Simulation summary

optB88-vdW//rev-vdW-DF2 run on SiHCl3 on CoSi(100) (Co/Si termination) precovered by N,N′-diisopropylacetamidinate at 1.3 per nm², 1.56 nm² cell, iPr-amd: N,N'-diisopropylacetamidinate (remark: the same calculation in rev-vdW-DF2 missed its lab check on clean surfaces; a pose with a barely broken bond is lower; an adsorbed state may be short-lived; it may split as it lands; the clean surface's cell may differ in width; it binds differently on the clean surface) finished: change in adsorbate binding energy from the clean surface (positive = weakened, negative = strengthened) = 0.57 eV
RPBE//rev-vdW-DF2 run on MoCl5 on Al/Mo(110) at an Al precoverage of 14.3 atoms/nm², surface cell area 1.12 nm² (remark: the same calculation in rev-vdW-DF2 missed its lab check on clean surfaces; it may split as it lands; an adsorbed state may be short-lived) finished: change in adsorbate binding energy from the clean surface (positive = weakened, negative = strengthened) = 1.51 eV
rev-vdW-DF2 run on SiH3N(CH3)2 adsorbed on Si-terminated CoSi2(111) with 3.4 EtCp groups per nm² adsorbed beforehand, surface cell area 1.49 nm² (remark: this method missed its lab check on clean surfaces; the layer has a lower arrangement that the search missed; the clean surface's cell may differ in width; it binds differently on the clean surface) finished: change in adsorbate binding energy from the clean surface (positive = weakened, negative = strengthened) = 0.61 eV
rev-vdW-DF2 run on CH3CH(CH3)OH* on hfac-precovered Rh(111) (1.3 hfac/nm²), 1.57 nm² cell, hfac: hexafluoroacetylacetonate (remark: this method missed its lab check on clean surfaces; the clean surface's cell may differ in width) finished: change in adsorbate binding energy from the clean surface (positive = weakened, negative = strengthened) = -0.51 eV
RPBE//rev-vdW-DF2 run on NH3 on Ir(111) at an initial Cp coverage of 1.9 nm⁻², surface cell area 1.61 nm² (remark: the same calculation in rev-vdW-DF2 missed its lab check on clean surfaces; the layer has a lower arrangement that the search missed; the clean surface's cell may differ in width) finished: change in adsorbate binding energy from the clean surface (positive = weakened, negative = strengthened) = 0.44 eV
rev-vdW-DF2 run on Al(CH3)3 adsorbed on the Al/Ni-terminated (110) surface of NiAl precovered with 3.0 Me-amd per nm², 1.64 nm² cell, Me-amd: N,N'-dimethylacetamidinate (remark: this method missed its lab check on clean surfaces; the clean surface's cell may differ in width; it binds differently on the clean surface) finished: change in adsorbate binding energy from the clean surface (positive = weakened, negative = strengthened) = 0.47 eV
RPBE//rev-vdW-DF2 run on NiCp(NO) adsorbed on Ni/Si-terminated NiSi(111) precovered with 1.9 (Cp) per nm², 1.54 nm² cell (remark: the same calculation in rev-vdW-DF2 missed its lab check on clean surfaces; the clean surface's cell may differ in width) finished: change in adsorbate binding energy from the clean surface (positive = weakened, negative = strengthened) = 0.31 eV
r²SCAN+rVV10//rev-vdW-DF2 run on CH3OH adsorbed on Ru(10-15) precovered with 2,4-dimethylpentadienyl at 1.2 per nm², 1.69 nm² cell, dmpd: 2,4-dimethylpentadienyl (remark: the same calculation in rev-vdW-DF2 missed its lab check on clean surfaces; the clean surface's cell may differ in width) finished: change in adsorbate binding energy from the clean surface (positive = weakened, negative = strengthened) = 0.08 eV
optB88-vdW//rev-vdW-DF2 run on H2 on Mo3Si(110) with Si termination and an O precoverage of 14.8 per nm², surface cell area 1.35 nm² (remark: the same calculation in rev-vdW-DF2 missed its lab check on clean surfaces; the surface itself rearranges; the layer rearranges into a lower form than its reference; it binds differently on the clean surface) finished: change in adsorbate binding energy from the clean surface (positive = weakened, negative = strengthened) = 0.23 eV
rev-vdW-DF2 run on SiHI2 on the Si-terminated (112) surface of tetragonal WSi2 bearing 4.0 N(CH3)2 species per nm², surface cell area 1.24 nm² (remark: this method missed its lab check on clean surfaces; an adsorbed state may be short-lived) finished: change in adsorbate binding energy from the clean surface (positive = weakened, negative = strengthened) = 1.06 eV
rev-vdW-DF2 run on Ti(N(CH3)2)2Cl2 adsorbed on Si-terminated C54-TiSi2(111) precovered with 8.8 Cl per nm², surface cell area 1.36 nm² (remark: this method missed its lab check on clean surfaces; the surface itself rearranges; the layer rearranges into a lower form than its reference; the search may have missed a lower arrangement of the layer; may include a further rebuilding of the surface; it binds differently on the clean surface) finished: change in adsorbate binding energy from the clean surface (positive = weakened, negative = strengthened) = 1.18 eV
optB88-vdW//rev-vdW-DF2 run on Si2H6 adsorbed on Si-terminated NbSi2(10-12) precovered with 16.3 F per nm², 1.53 nm² cell (remark: the same calculation in rev-vdW-DF2 missed its lab check on clean surfaces; the surface itself rearranges; it may split as it lands; an adsorbed state may be short-lived; the layer has a lower arrangement that the search missed; may include a further rebuilding of the surface; it binds differently on the clean surface) finished: change in adsorbate binding energy from the clean surface (positive = weakened, negative = strengthened) = 0.37 eV
optB88-vdW//rev-vdW-DF2 run on Al(CH3)3 adsorbed on Al-terminated Al3Ti(110) precovered with 3.6 CH3CH(CH3)O per nm², 1.4 nm² cell (remark: the same calculation in rev-vdW-DF2 missed its lab check on clean surfaces; an adsorbed state may be short-lived; it binds differently on the clean surface) finished: change in adsorbate binding energy from the clean surface (positive = weakened, negative = strengthened) = 0.33 eV
RPBE//rev-vdW-DF2 run on Ni(CH2CHCH2)2 adsorbed on the CH2CHCH2-precovered Si-terminated NiSi2(111) surface (5.2 CH2CHCH2/nm²), surface cell area 1.15 nm² (remark: the same calculation in rev-vdW-DF2 missed its lab check on clean surfaces; the surface itself rearranges; it may split as it lands; the layer has a lower arrangement that the search missed; the search may have missed a lower arrangement of the layer; it binds differently on the clean surface) finished: change in adsorbate binding energy from the clean surface (positive = weakened, negative = strengthened) = 1.84 eV
r²SCAN+rVV10//rev-vdW-DF2 run on SiH4* on Si-terminated IrSi(011) (b < a < c) at a preadsorbed Cl coverage of 8.9 nm⁻², surface cell area 1.57 nm² (remark: the same calculation in rev-vdW-DF2 missed its lab check on clean surfaces; an adsorbed state may be short-lived) finished: change in adsorbate binding energy from the clean surface (positive = weakened, negative = strengthened) = 0.11 eV
rev-vdW-DF2 run on Si3H8 adsorbed on Si-terminated MnP-type RhSi(011) (axes b < a < c) precovered with 12.6 Si per nm², 1.58 nm² cell (remark: this method missed its lab check on clean surfaces; an adsorbed state may be short-lived; it may split as it lands; the search may have missed a lower arrangement of the layer; it binds differently on the clean surface) finished: change in adsorbate binding energy from the clean surface (positive = weakened, negative = strengthened) = 0.53 eV
optB88-vdW//rev-vdW-DF2 run on SiH3N(CH3)2 on TaSi2(10-12) with Si termination and an Br precoverage of 7.9 per nm², surface cell area 1.53 nm² (remark: the same calculation in rev-vdW-DF2 missed its lab check on clean surfaces; the surface itself rearranges; an adsorbed state may be short-lived; it may split as it lands; the layer has a lower arrangement that the search missed; may include a further rebuilding of the surface; it binds differently on the clean surface) finished: change in adsorbate binding energy from the clean surface (positive = weakened, negative = strengthened) = 0.94 eV
r²SCAN+rVV10//rev-vdW-DF2 run on RuH2(PF3)4 adsorbed on the Al-terminated RuAl(100) surface precovered with 14.9 Al atoms/nm², surface cell area 1.61 nm² (remark: the same calculation in rev-vdW-DF2 missed its lab check on clean surfaces; an adsorbed state may be short-lived; the layer is metastable) finished: change in adsorbate binding energy from the clean surface (positive = weakened, negative = strengthened) = 0.04 eV
optB88-vdW//rev-vdW-DF2 run on atomic H adsorbed on Si-terminated tetragonal MoSi2(112) precovered with 3.6 (Cp) per nm², surface cell area 1.65 nm² (remark: the same calculation in rev-vdW-DF2 missed its lab check on clean surfaces; the search may have missed a lower arrangement of the layer; the clean surface's cell may differ in width) finished: change in adsorbate binding energy from the clean surface (positive = weakened, negative = strengthened) = 0.34 eV